(010) Sn2InAg3 surface in No. 63, 8.5 Å thin film
functional: PBEsol
work function φ: 4.36 eV

(010) AlCo2Zr2 surface in No. 71, 13.0 Å thin film
functional: LDA
work function φ: 4.44 eV

MoAl2 in Cmcm, (001) surface, 7.3 Å film
functional: HISS
work function φ: 4.06 eV

(101) InPt2Sc3 surface in No. 123, 12.6 Å thin film
functional: PBEsol
work function φ: 3.84 eV

YScIrNi in F-43m, (110) surface, 9.2 Å film
functional: HISS
work function φ: 3.44 eV

(110) C49 titanium disilicide surface, 13.6 Å thin film
functional: r²SCAN
work function φ: 3.37 eV
experiment: TiSi2 (Fddd): work function 3.95 eV

PtSc, (110) film, thickness of about 14 Å, with substitution of the outermost Pt by Pd
functional: r²SCAN
work function φ: 3.67 eV

(11-20) GaCuU surface in No. 194, 4.6 Å thin film
functional: PBEsol
work function φ: 3.91 eV